Calculated properties

1. rock-salt cerium monotelluride, -1.5% (001) biaxial strain: CHGNet 0.3.0 (machine-learned potential) strain energy per atom 6.243 meV/atom, half-trace of the in-plane stress tensor (compression negative) -2.336 GPa
2. cubic VHf3N4 (space group Pm-3m), in the Hf3TiN4 lattice: DFT-PBEsol incompressibility 271 GPa
3. tetragonal Hf8N5 (space group P-4m2), uniaxial strain ε = +2.4% along [001]: DFT-PBEsol (remark: doubtful) strain energy per atom 7.336 meV/atom
4. orthorhombic ordered Zr0.5Ti0.5MoSi2 (space group Pmm2), uniaxial strain ε = +2% along [001]: DFT-r2SCAN electronic density of states near the Fermi level (within about 0.2 eV) 0.554 states/eV per atom, strain energy per atom 2.226 meV/atom, axial stress under uniaxial loading (tensile positive) 2.297 GPa